DFT results

a vacuum-separated HfO2 (011) slab containing 8 cation planes and constructed from the non-centrosymmetric orthorhombic structure (space group Pca2_1) (bulk polarization along c, pristine surfaces) was studied in one-shot HSE06 on r2SCAN+rVV10 orbitals and geometries (remark: this method missed its lab check; it may have no barrier to the lower form; only metastable; the k-mesh can miss a band edge), where its IP (bulk VBM, P⁺ surface) equals 6.08 eV and its ionisation potential from the bulk valence band maximum at the negatively polarised face equals 8.13 eV.
Within RPBE//rev-vdW-DF2, the reaction Ni(CH2CHCH2)(Cp)* → Ni(cyclo[CCHCHCHCH])(CH2CHCH2)* + H* on Al/Ni-terminated NiAl(110) precovered with 12.8 Al per nm² (surface cell area 0.94 nm²) (remark: the surface itself rearranges; a lower path, on which other bonds change too, may exist) is found to have a transition-state energy relative to the adsorbed reactant of 2.18 eV and a saddle-point energy with respect to the gaseous reactant of 1.57 eV.
An O atom (neighbours Ga at 1.94 Å (which has 4 O), Ga at 1.95 Å (4 O), Ga at 2.06 Å (5 O), Zn at 2.31 Å (5 O)) in amorphous mixed oxide of indium, gallium and zinc in the atomic proportions 1:4:1 (defect-free, melt-quenched sample 1, broadened by 1 eV, energy scale aligned to the experimental peak of ZnO) was studied in r2SCAN with a full core hole (remark: such values missed their lab check; a learned potential made the glass), where its oxygen K-edge photoabsorption onset (defined by σ reaching 0.25 Mb) equals 533.00 eV, its spectral centroid Ec of the oxygen K-edge absorption in the range 528 to 548 eV equals 538.38 eV and its O K-edge absorption peak energy (single peak) equals 534.2 eV.
F-43m BP containing 6.7×10²⁰ cm⁻³ of Be_B defects (1.56% of B sites) (periodic dopants in charge state q = 0, undoped lattice parameters from r2SCAN, w/o SOC) was studied in HSE06 on r2SCAN geometries (remark: not checked against measurements), where its band velocity at the Fermi surface normalized to the undoped band's (corrected for the dopant array's band folding) equals 0.97, its unfolded spectral weight at the Fermi wave vector kF equals 89 %, its Be contribution to the band at the Fermi level equals 2.6 % and its projection of the pristine host band onto the atom the dopant replaces, at the Fermi surface equals 0.7 %.
Within rev-vdW-DF2//r2SCAN+rVV10, H-covered cubic TaN(100) at a coverage of 7.8 H atoms/nm², starting from the clean surface (0.77 nm² surface cell) (remark: a rebuilt layer, which a real surface needn't reach; r2SCAN+rVV10's magnetism here may be an artefact; the starting surface has a lower form) is found to have a surface work function of 3.78 eV and a Φ(modified) − Φ(unmodified) of 0.26 eV.
Within ωB97M-V/SMD//B3LYP-D4, OH⁻-induced Si–H bond rupture in Si(SiH3)3-H (a molecular model of silicon) in aqueous media (1 extra explicit H2O, 1 M etchant, associative mechanism) (remark: this method missed its lab check; with so few waters the barrier may be far off) is found to have a ΔG‡ component at 25 °C from the electronic energy in vacuum of -120.1 kJ/mol, an implicit-solvent correction to the activation free energy at 25 °C of 127.2 kJ/mol, a ΔZPE‡ at 25 °C of 0.5 kJ/mol, a ΔH‡_thermal (25 °C, excl. ZPE) of -0.1 kJ/mol and an entropic barrier −TΔS‡ at 25 °C of 42.3 kJ/mol.
intergranular diffusion of P along the Σ5 (310)[001] symmetrical tilt boundary in fcc Rh was studied in PBEsol (remark: the same calculation in r2SCAN missed its lab check), where its Ea along [001], with any defect formation energy included equals 1.53 eV, its Ea along [1-30], with any defect formation energy included equals 1.82 eV, its minimum activation energy over directions, referenced to bulk diffusion equals -0.98 eV and its lowest grain-boundary diffusion activation energy relative to bulk, including the segregation energy equals -2.74 eV.
the aqueous conversion of [Cu(C6H5O3)(H2O)4]⁺ (octahedral, doublet, ligand bound by 1 carbonyl O and 1 phenolic O) to [Cu(C6H5O3)(H2O)2]⁺ (square planar, doublet, ligand bound by 1 carbonyl O and 1 phenolic O) (balanced by liquid water; ligand, in any protonation state: maltolate) was studied in r2SCAN-D4/SMD//B3LYP-D4 with no outer waters (remark: not checked against measurements), where its ΔG° at 25 °C equals 2.0 kJ/mol.
the splitting of Zn(OH)(H2O)2-OGa(OH)2(H2O) at the Zn-O linkage by aqueous HF etchant (cluster model for IGZO, ITO and other In, Ga, Zn or Sn oxides) (with 3 extra explicit water molecules and 1 M etchant, route where the new group first attaches to the metal) was studied in LC-ωPBE-D3(BJ)/SMD//B3LYP-D4 (remark: this method missed its lab check; includes the metal's uptake of water; the metal may hold too few waters; forms with a further bridge, which can be much lower, were left out), where its Gibbs free energy of the reactant complex relative to the separated reactants at 25 °C equals -33.8 kJ/mol, its Gibbs free energy change at 25 °C from the separated reactants to transition state 1 (Zn-F bond-forming step) equals -11.3 kJ/mol and its G(TS2) − G(separated reactants) for the Zn–O bond-breaking step at 25 °C equals 0.1 kJ/mol.
Within r2SCAN+rVV10//rev-vdW-DF2, dissociation of adsorbed Al(Me-amd) into adsorbed Al and adsorbed Me-amd on Cu(111) (Me-amd: N,N'-dimethylacetamidinate) (remark: the same calculation in rev-vdW-DF2 missed its lab check; DFT didn't follow the whole path) is found to have a transition-state energy relative to the adsorbed reactant of 1.49 eV.
An O atom (bonded to 3 Ga and 1 Zn; 2.67 Å from the defect) at interstitial H (charge +1; as a hydroxyl; nearest metals Ga at 2.3 Å, Ga at 2.4 Å, Zn at 2.5 Å, Zn at 2.9 Å and Ga at 3.1 Å) in amorphous In-Ga-Zn oxide (In:Ga:Zn = 1:3:2) was studied in r2SCAN (remark: such values missed their lab check; a learned potential made the glass; includes a lasting rearrangement of the glass), where its NQCC C_Q for ¹⁷O equals 2.59 MHz and its ηQ equals 0.63.
Within ωB97M-V//ωB97X-D3(BJ), the formation of RhH(CH2CHCH2)(PH2)(CO)2 from Rh(CH2CHCH2)(CO)2 and PH3 by gas-phase oxidative addition (remark: this method missed its lab check on activation energies; part of the path wasn't followed, so the barrier may be higher) is found to have a ΔH‡(298 K) from separated reactants on the singlet surface of 39.0 kJ/mol.
A nitrogen–vacancy defect pair (N_O–V_O) in cubic Y2O3 (q = 0, point group C1) was studied in HSE06 at r2SCAN's lattice, where its mean separation of the defect's nitrogen atom from 4 neighbouring yttrium atoms equals 2.246 angstrom.
CdSe (space group F-43m, No. 216) (under [111] uniaxial tensile stress) was studied in RPBE, where its Cauchy stress at 1% tensile strain equals 0.54 GPa, its Cauchy stress at 2.5% tensile strain equals 1.34 GPa, its Cauchy stress at 5% tensile strain equals 2.67 GPa, its Cauchy stress at 7.5% tensile strain equals 3.87 GPa, its Cauchy stress at 10% tensile strain equals 4.86 GPa and its Cauchy stress at 12.5% tensile strain equals 5.36 GPa.
An O atom (neighbours Ga at 1.85 Å (which has 4 O), Ga at 1.86 Å (4 O), Zn at 2.10 Å (3 O); 3.36 Å from the defect) at an O vacancy (charge 0; the missing O was bonded to 2 Ga and 1 Zn; nearest metals Ga at 1.6 Å, Zn at 1.7 Å, Ga at 2.8 Å, Zn at 3.0 Å and Ga at 3.2 Å) in Ga-Zn-O in the amorphous phase (Ga:Zn at. ratio 1:1) (convolved with a 1 eV broadening function, energies calibrated on the observed peak of ZnO) was studied in r2SCAN with a full core hole (remark: not checked against measurements; a learned potential made the glass), where its absolute height of the 1st of 3 peaks in the oxygen K-edge absorption spectrum equals 1.12 Mb, its X-ray absorption cross-section σ at the 2nd of 3 O K-edge peaks equals 0.88 Mb and its photoabsorption cross-section σ at the 3rd of 3 O K-edge peaks equals 0.44 Mb.
the TS of the protolysis Al(CH3)3(g) + CH3SH(g) → Al(CH3S)(CH3)2(g) + CH4(g) (reaction path with spin multiplicity 1) was studied in ωB97X-D3(BJ), where its Al-C distance (breaking bond) equals 2.10 angstrom, its breaking-bond Al-C MBO equals 0.70, its H-S distance (breaking bond) equals 1.57 angstrom, its breaking-bond H-S MBO equals 0.54, its interatomic distance R(Al-S) of the incipient bond equals 2.38 angstrom and its MBO(Al···S) for the bond being formed equals 0.60.